Calculated properties

## Y2Ni2Ge (C2/c, #15)
DFT (r2SCAN) results
ratio of absorption cross-section to particle volume for a small sphere suspended in water at wavelengths of 400 to 700 nm: 18 μm²/μm³
ratio of absorption cross-section to particle volume for a small sphere suspended in water at wavelengths of 700 to 1350 nm: 5.4 μm²/μm³

## K2MnO4 (dipotassium manganate) (Pnma, #62)
r²SCAN+U results
b-axis hole effective mass: 2.8 m_e
c-axis hole mass mh,c: 6.7 m_e
mh* along a: 13 m_e